fluorinated monoclinic ZrO2(-111), with 18.0 F per nm², ligand transfer F* + SiCl4 → Cl* + SiFCl3, which hands Cl to a top Zr atom (originally bonded to 5 F and 3 O; already with 1 Cl in place of as many F), 1.33 nm² cell by rev-vdW-DF2//r2SCAN+rVV10 (remark: not checked against measurements; the starting surface has a lower form; the surface is metastable, as it has a lower form) => energy of adsorption before the reaction step (negative if bound) -0.35 eV, reaction energy with products still adsorbed, relative to the separated reactants 0.38 eV, energy change of reaction at infinite separation of reactants and products, using the lowest-energy form of the surface found 0.06 eV
bare 4H-SiC(11-20), C atom (bonded to H and 2 C, and to Si of the surface; one of 2 alike) of intact adsorbed aniline, coverage 0.93 per nm² by r2SCAN ΔSCF on r2SCAN+rVV10 geometries (remark: not checked against measurements) => C 1s XPS chemical shift vs. C bonded to H and 2 C in gaseous aniline, mean of 2 such atoms -0.35 eV, initial-state part of the C 1s shift (relative to C bonded to H and 2 C in gaseous aniline, a mean over 2 such atoms) 1.28 eV, final-state (screening) part of the C 1s shift (relative to C bonded to H and 2 C in gaseous aniline, a mean over 2 such atoms) -1.63 eV
α-cristobalite SiO2(101) with 4.9 single silanols per nm², N atom (in NH; bonded to H, and to O of the surface; accepting an H bond from O) of reacted atomic N (turned into NH (with H from the slab, on O)), coverage 0.61 per nm² by HSE06 ΔSCF on r2SCAN+rVV10 geometries (remark: its lab check passed, but had no case like this; other products may be lower; less sure, as electrons probably drifted into a level that the hole pulls down; about the mean of a spin-split line) => N 1s BE (vs. E_vac of the adsorbate-free surface, one-point calibration to experiment) 407.03 eV
amorphous In-Zn oxide (In:Zn = 1:1), O atom (bonded to 1 In and 3 Zn; 2.79 Å from the defect) at an O vacancy holding one H (charge +1; as H on metal; the missing O was bonded to 1 In and 2 Zn; nearest metals Zn at 1.8 Å, Zn at 1.9 Å, In at 2.4 Å, In at 3.4 Å and Zn at 3.5 Å) by DFT (r2SCAN) (remark: such values missed their lab check; a learned potential made the glass) => ¹⁷O C_Q 2.05 MHz, quadrupolar asymmetry parameter ηQ 0.40
bixbyite In₂O₃, substitutional hafnium impurity at the indium site neighboring a vacant oxygen site, In sublattice position coordinated by 6 O atoms, mean separation 2.19 Å, total spin magnetization 1 μB (charge state +2), 0 μB (charge state +1) by DD-r2SCAN (remark: the pair isn't bound at some charges; such values missed their lab check) => lattice relaxation energy in charge state +2, starting from the relaxed structure of charge state +1 0.87 eV, Huang–Rhys factor in charge state +2, starting from the geometry of charge state +1 39, effective vibrational energy ħΩ of the charge +2 state along the +2/+1 configuration coordinate 18 meV, effective vibrational energy ħΩ of the charge +1 state along the +2/+1 configuration coordinate 18 meV
reaction Al(C2H5)2(dmap)* → Al(C2H5)(dmap)* + C2H5* on Al/Cu-terminated θ-CuAl2(101), dmap: 1-dimethylamino-2-propoxide by harmonic transition-state theory on optB88-vdW//rev-vdW-DF2 (remark: the same calculation in rev-vdW-DF2 missed its lab check on barriers) => log10 of the forward rate constant in s⁻¹ at 200 °C 5.1, log10 of the forward rate constant in s⁻¹ at 300 °C 6.4, log10 of the forward rate constant in s⁻¹ at 400 °C 7.3, log10 of the backward rate constant in site⁻¹ s⁻¹ at 300 °C and unit coverages 3.2, log10 of the reactive sticking coefficient at 300 °C 0.0
amorphous oxide with a metal composition of In:Ga:Zn = 10:1:1, H atom (neighbours In at 1.85 Å (which has 4 O), Zn at 1.87 Å (4 O), In at 2.34 Å (3 O); nearest O at 2.42 and 2.47 Å) at an O vacancy with one H 3.6 Å away (charge -1; as H on metal; the missing O was bonded to 3 In and 1 Zn; the metals nearest to the vacant site are In at 1.7 Å, In at 2.0 Å, In at 2.3 Å, In at 3.5 Å and In at 3.9 Å) by HSE06 on r2SCAN geometries (remark: such values missed their lab check, which had only other elements; a learned potential made the glass; it may ionize in a larger cell; metals trap two of the electrons, and in HSE06 such forms are almost never as stable as charge +1) => C_Q(²H) -0.038 MHz, quadrupolar asymmetry parameter ηQ 0.81
amorphous oxide of In and Ga in the atomic ratio 1:2, Ga atom (bonded to 4 O; 2.47 Å from the defect) at interstitial H (charge -1; as a hydroxyl; nearest metals Ga at 2.4 Å, Ga at 2.4 Å, Ga at 2.5 Å, Ga at 2.7 Å and In at 2.9 Å) by HSE06 on r2SCAN geometries (remark: such values missed their lab check; a learned potential made the glass; metals trap two of the electrons, and in HSE06 such forms are almost never as stable as charge +1; includes a lasting rearrangement of the glass) => NQCC C_Q for Ga-71 -11.6 MHz
pristine Cu(111), C atom (bonded to 3 H and Si; one of 2 alike) of intact adsorbed SiH2Me2, 1.14 nm⁻² coverage by r2SCAN ΔSCF on r2SCAN+rVV10 geometries (remark: not checked against measurements) => core-level C 1s binding-energy shift (relative to C bonded to 3 H and Si in gaseous SiH2Me2, after adding the adsorbate-free surface's work function) -1.26 eV, initial-state part of the C 1s shift (relative to C bonded to 3 H and Si in gaseous SiH2Me2, after adding the adsorbate-free surface's work function) 0.98 eV, final-state (screening) part of the C 1s shift (relative to C bonded to 3 H and Si in gaseous SiH2Me2, after adding the adsorbate-free surface's work function) -2.24 eV
amorphous oxide with a metal composition of In:Ga:Zn = 1:3:6, O atom (bonded to 4 Zn at 1.93 to 2.04 Å) (the lower in coupling of 2 such), no defects, quench #6 by r2SCAN with semicore states (remark: such values missed their lab check; a learned potential made the glass) => ¹⁷O C_Q 0.88 MHz
TS3 of F⁻ attack on the Si-O bond of the Si(OSiH₃)F₂-OSiH₃ cluster model of SiO₂ in aqueous solution, 6 further explicit waters, etchant at 1 mol/L, associative path; at this point: 2 H transfers by ωB97M-V/SMD//B3LYP-D4 => Wiberg index of the scissile Si–O bond to the leaving group 0.50, partial charge on the central Si from IAO population analysis 1.91 e, leaving O atom charge (IAO) -0.99 e
amorphous oxide with a metal composition of In:Ga:Zn = 5:1:6, O atom (neighbours In at 2.09 Å (which has 5 O), Zn at 2.15 Å (4 O), Zn at 2.16 Å (5 O), In at 2.26 Å (6 O)), undefected host, quenched structure no. 5, broadening width 1 eV, energies corrected to reproduce the experimental peak in ZnO by r2SCAN with a full core hole (remark: not checked against measurements; a learned potential made the glass) => oxygen K-edge photoabsorption cross section at peak 1 of 4 1.02 Mb, O K-edge XAS intensity at the top of peak 2 of 4 (as a cross section) 0.70 Mb, photoabsorption cross-section σ at the 3rd of 4 O K-edge peaks 0.66 Mb, O K-edge XAS peak cross-section (peak 4 of 4) 0.42 Mb